First-principles data

## cyclo[CH(SiH)CHCHCHCH] adsorbed on Si-terminated C54-TiSi₂(111)
RPBE//rev-vdW-DF2 results
remark: the same calculation in rev-vdW-DF2 missed its lab check
formation energy (gas-phase references: SiH₄, CH₄, H₂): 6.76 eV

## two-atom system of uncharged Mn and Sn in free space, lowest electronic state found, spin-unrestricted
scalar-relativistic ωB97M-V results
remark: unlike r2SCAN's
N↑ − N↓ at 1 Å separation: 3
N↑ − N↓ at 1.2 Å separation: 1
N↑ − N↓ at 1.4 Å separation: 1
N↑ − N↓ at 1.5 Å separation: 3
N↑ − N↓ at 1.6 Å separation: 3

## non-crystalline Ga-Zn oxide of metal composition Ga:Zn = 5:1, Ga atom (bonded to 5 O; 3.59 Å from the defect) at interstitial H (charge +1; as a hydroxyl; nearest metals Ga at 2.5 Å, Zn at 2.6 Å, Ga at 2.8 Å, Ga at 3.4 Å and Zn at 3.5 Å)
LAK on r2SCAN geometries results
remark: such values missed their lab check; a learned potential made the glass; includes a lasting rearrangement of the glass; the sign means little, as η is near 1
nuclear quadrupole coupling constant C_Q of ⁷¹Ga: 19.5 MHz

## crystalline silicon (Fd-3m) with 2.3×10²⁰ cm⁻³ of boron impurities occupying 0.463% of the lattice sites, periodic array of neutral dopants, at the undoped r2SCAN lattice, site symmetry -43m
r2SCAN results
remark: not checked against measurements
avg. NN bond length at the B atom: 2.085 Å
distance of B from the ideal lattice position: 0.00 Å
mean NN distance d_NN of the replaced atom (undoped host): 2.357 Å

## amorphous In-Zn oxide (In:Zn = 1:1), O atom (bonded to 2 In and 2 Zn at 2.02 to 2.34 Å), defect-free, quenched sample 3
LAK on r2SCAN geometries results
remark: such values missed their lab check; a learned potential made the glass
¹⁷O quadrupole coupling C_Q (eQV_zz/h): -2.53 MHz

## one Cl atom replacing one O atom in amorphous In-Ga-Zn oxide (In:Ga:Zn atomic ratio 1:1:2), Fermi level at the conduction band minimum, against ½Cl2 and ½O2
HISS results
remark: a learned potential made the glass; not checked against measurements; some of its traps are shallow in r2SCAN, and may ionise in a larger cell
standard deviation of the formation energy over sites, charge state -1: 1.34 eV

## two-atom system of uncharged Li and Fe in free space, lowest electronic state found, relative to the separate atoms
scalar-relativistic ωB97M-V results
remark: not checked against measurements
two-body interaction energy at 0.07 Å separation: 9740.3 eV
two-body interaction energy at 0.1 Å separation: 5735.1 eV
two-body interaction energy at 0.125 Å separation: 4028.3 eV
two-body interaction energy at 0.15 Å separation: 2969.3 eV
two-body interaction energy at 0.2 Å separation: 1744.9 eV
two-body interaction energy at 0.25 Å separation: 1086.2 eV

## cubic Al1 Cu4 (#198), r2SCAN structure
HSE06 results
G/A (ballistic) across (001): 0.419 ×10¹⁵ S/m²
G/A (ballistic) across (110): 0.417 ×10¹⁵ S/m²
G/A (ballistic) across (111): 0.427 ×10¹⁵ S/m²

## second transition state in the aqueous oxidation of the Ge-Si bond of Ge(SiH3)(OH)2-SiH3 (a cluster model of SiGe) by H2O2, 2 further explicit waters, etchant at 1 mol/L, multistep oxidation; at this point: H transfer
B3LYP-D4/C-PCM results
distance between the central Ge and the leaving Si: 2.430 Å
absolute value of the imaginary frequency: 407 cm^-1

## gaseous RuF6, name: ruthenium hexafluoride
B2GP-PLYP-D3(BJ)//ωB97X-D3(BJ) results
remark: not checked against measurements; the double hybrid and the other functionals disagree; spin-contaminated; an electronic state is unsure
vertical ionization energy: 14.31 eV

## protolytic elimination of HF from SiF₄ + HCl to form SiClF₃ in the gas phase
PBE0-D3(BJ)//ωB97X-D3(BJ) results
heat of reaction ΔH at 298 K: 49.9 kJ/mol

## Mo(C₆H₆)* → Mo* + C₆H₆* on the Mo(321) surface
harmonic transition-state theory on optB88-vdW//rev-vdW-DF2 results
remark: the same calculation in rev-vdW-DF2 missed its lab check on barriers; the barrier may be far too high, as the path may not begin at the reactant's lowest pose; DFT didn't follow the whole path
log10(k_f/s⁻¹) at 200 °C: 2.0
log10(k_f/s⁻¹) at 300 °C: 3.9
log10(k_f/s⁻¹) at 400 °C: 5.3
log10 of the site-normalized backward rate constant in s⁻¹ at unit coverages, 300 °C: 4.7

## free-standing rutile (P42/mnm) SnO₂(110) slab with 4 cation layers, at -2% biaxial strain, bare
r2SCAN+rVV10 results
remark: not checked against measurements
effective CN in cation plane 1, numbered from the surface inward and averaged over both faces: 5.4
effective CN in cation plane 2, numbered from the surface inward and averaged over both faces: 6.0

## the gas-phase dissociative electron attachment e⁻ + ReO3Me → ReO2Me + O⁻
r2SCAN-D4//ωB97X-D3(BJ) results
remark: not checked against measurements
thermochemical threshold at 0 K: 5.44 eV

## one H trapped in an O vacancy in amorphous Ga₂O₃, charge 0, with H bonded to Ga at 1.56 Å, and 2.79 Å from the nearest O
r2SCAN results
remark: a learned potential made the glass
Bader charge of the hydrogen atom: -0.42 e

## Mg:Hf₀.₅Zr₀.₅O₂, monoclinic P21/c, with Mg on 3.12% of cation sites, compensating V_O on 1.56% and uncompensated V_O on 3.12% of O sites, stress-free, one quasi-random Zr16Hf15MgO61 cell
LDA results
remark: not checked against measurements
min(a_pc, b_pc, c_pc): 5.061 Å
intermediate pseudo-cubic cell parameter: 5.145 Å
largest pseudocubic lattice parameter: 5.223 Å

## tetragonal Al₃Ti (titanium trialuminide) (#139), (101) surface plane, outer planes as cut: Al/Al/Ti/Al at depths of 0.0/0.9/1.8/2.6 Å, axes: 3.8 × 3.8 × 8.6 Å
optB88-vdW//rev-vdW-DF2 results
remark: not checked against measurements
work function: 4.2 eV

## monoclinic (P21/c) ZrO2 with Mg on 3.12% of the cation sites and compensating vacancies on 1.56% of the O sites, clamped to the polar phase's (111) plane at -1% biaxial strain, in its own lowest orientation, one quasi-random Zr31MgO63 cell
r2SCAN+rVV10 results
remark: not checked against measurements; the monoclinic phase is strongly distorted
min(a_pc, b_pc, c_pc): 5.090 Å
intermediate pseudo-cubic cell parameter: 5.160 Å
largest pseudocubic lattice parameter: 5.346 Å

## cubic Co (cobalt) (#225), diffusion of interstitial F, ferromagnetic
r2SCAN + harmonic transition-state theory on rescaled RPBE geometries and vibrations results
remark: not checked against measurements; this functional tends to overestimate metals' moments; most of the impurity would be trapped at vacancies, so a measured diffusivity would be lower
log₁₀[D(100 °C)/(m² s⁻¹)]: -18.3
log₁₀[D(400 °C)/(m² s⁻¹)]: -13.0
log₁₀[D(800 °C)/(m² s⁻¹)]: -10.6
activation energy for diffusion from the Arrhenius slope at 400 °C: 0.88 eV
log10 of the diffusion pre-exponential factor D_0 (m²/s) at 400 °C: -6.4

## alpha-cristobalite SiO₂ (101) surface carrying 4.9 × 10¹⁴ single silanols/cm², band of the Si-O stretch of O bonded to Hf and Si (mixed with the Hf-O stretch of O bonded to Hf and Si; one mode per cell) at the reacting site before the step O-HfCl3* + H2S → O-HfCl2(SH)* + HCl (earlier: HfCl4 binds at O-H and loses Cl as HCl), 1.6 nm² cell
rev-vdW-DF2 results
remark: such values missed their lab check in r2SCAN+rVV10
harmonic frequency: 997 cm^-1

## fcc-Ir(111)/rs-TiC(001)/fcc-Ir(111) with a 4-atomic-layer TiC film, listed from the bottom up, matched at 16:11:16 surface cells, strained by up to 1.3%, each crystal's close-packed rows turned from the last one's by 4° then 4°, the two leads twinned
r2SCAN results
remark: this method missed its lab check; an idealized interface; a lower structure may exist
W_a of the upper Ir/TiC interface: 2.98 J/m²

## amorphous In-Ga-Zn oxide (In:Ga:Zn = 1:3:2), O atom (neighbours Ga at 1.82 Å (which has 3 O), In at 2.08 Å (5 O), In at 2.14 Å (6 O); 3.2 Å from the defect) at an O vacancy holding one H (charge 0; as H on metal; the missing O was bonded to 1 In, 1 Ga and 1 Zn; nearest metals Zn at 1.8 Å, Ga at 1.8 Å, In at 2.5 Å, Ga at 3.1 Å and Zn at 3.2 Å)
r2SCAN results
remark: not checked against measurements; a learned potential made the glass; this form is never the stable one in HSE06
¹⁷O Fermi contact term: -46.1 MHz
smallest-magnitude ¹⁷O A-tensor principal component: -36.7 MHz
intermediate-magnitude principal value of the ¹⁷O hyperfine tensor: -37.0 MHz
principal value of A(¹⁷O) with the largest magnitude: -64.7 MHz

## cubic AlP (aluminum phosphide) (#216), substitutional Sc on the Al site at the (111) intrinsic stacking fault, charge 0
PBEsol on rescaled r2SCAN geometries (VASP) results
remark: not checked against measurements
ΔE_seg (site adjacent to the fault plane, nearest position, negative = segregation favored): -0.071 eV

## yttrium-doped HfO₂ in the polar Pca2_1 phase, Y on 12.5% of cation sites with compensating V_O on 3.12% of O sites, stress-free, one quasi-random Hf28Y4O62 cell
LDA results
tr(ε^S)/3 (static, relative): 22.7
ε_11^S (static, a = long axis): 19.7
b-axis static k value at fixed strain: 23.0
κ along the polar axis c (static, fixed strain): 25.5

## H_i in low-density a-InGaZnO₄ (ρ = 4.75 g/cm³), 168-atom sample no. 7
r2SCAN + transition-state theory results
remark: a learned potential made the glass; the activation energy is too high, to judge by measurements
diffusion activation energy of the defect (charge state +1, 100–400 °C): 1.52 eV
common logarithm of the pre-exponential diffusion constant D₀ in cm² s⁻¹, charge state +1, 100 to 400 °C: -1.0

## gas-phase dipolar dissociation e⁻ + Co(SiH₃) → Co⁺ + SiH₃⁻ + e⁻
ωB97M-V//ωB97X-D3(BJ) results
remark: not checked against measurements
thermochemical threshold at 0 K: 8.48 eV

## orthorhombic Mo1 Pt2 (#71)
RPBE results
remark: not checked against measurements; the lattice has imaginary phonons at 295 K in one or more functionals
resistivity–mean free path product for transport along a, constant-λ approximation: 5.20 ×10⁻¹⁶ Ω m²
ρ₀λ product along b (constant mean free path approximation): 10.9 ×10⁻¹⁶ Ω m²
(ρ₀λ)_c, constant mean free path: 15.4 ×10⁻¹⁶ Ω m²
orientation-averaged ρ₀λ figure of merit in the constant-mean-free-path approximation: 8.59 ×10⁻¹⁶ Ω m²

## amorphous Al2O3 with 7.2 OH per nm², reaction O-H* + butanal → O-(butanal·H)*, 1.11 nm² cell, gas at 10 Pa
transition-state theory on ωB97M-V//r2SCAN+rVV10 results
remark: r2SCAN+rVV10 missed its lab check on sticking probabilities; includes a surface proton's move; one patch of a glass that a learned potential made; other bonds change too; the product can fall back, so it assumes a further step that takes 1 s; the slab has a lower form; with estimated vibrations
log10(r_net / s⁻¹) per site at 150 °C, competing reactions neglected: -13.0
log10(r_net / s⁻¹) per site at 250 °C, competing reactions neglected: -13.3
log10(r_net / s⁻¹) per site at 350 °C, competing reactions neglected: -13.5
log10(r_net / s⁻¹) per site at 450 °C, competing reactions neglected: -13.7

## CH₂CH(CH₂)OH* → CH₂C(CH₂)OH* + H* on Ir(111)
rev-vdW-DF2 results
remark: not checked against measurements
reaction energy relative to isolated adsorbed species, without coadsorbate interactions: -0.20 eV

## monoclinic zirconia (#14), H–F defect pair (Hᵢ–Fᵢ), charge +1, spin 1/2, about C1 symmetry, nucleus: H with 1 O at 0.97 Å and 1 Zr at 2.42 Å, part of the defect, 4.41 Å from the atom with the most spin
r2SCAN on HSE06 geometries results
isotropic component of the ¹H hyperfine tensor: 0.11 MHz
electron–nuclear dipolar coupling A_dip of ¹H (A∥ = A_iso + 2A_dip): 0.80 MHz
Voronoi spin population of the atom: 0.000 electrons

## Nb adatom on Al/Nb-terminated D022 Al3Nb(112), ideal cut
PBEsol results
remark: the same calculation in r2SCAN missed its lab check on pure metals' adatoms; its lowest form is Nb on Al's site plus Al adatom; a lower path may exist; uses lower magnetic states in which it wasn't relaxed
energy of the saddle point for diffusion perpendicular to [11-1] with respect to the unreconstructed defect: 0.71 eV

## bare RuAl(110) surface, surface Ru atom (bonded to 6 Al and 4 Ru, and to W of the adsorbate; 0.1 Å above the adsorbate-free surface's top heavy atom) beside reacted WF6 (split into F4W (on Al and Ru) and 2 × F (on Al and Ru)), coverage 1.00 per nm²
r2SCAN ΔSCF on r2SCAN+rVV10 geometries results
remark: its lab check passed, but had no case like this; its calibration, in a metal, may not carry over; other products may be lower
Fermi-referenced Ru 3d5/2 XPS binding energy calibrated to a single measured peak: 279.49 eV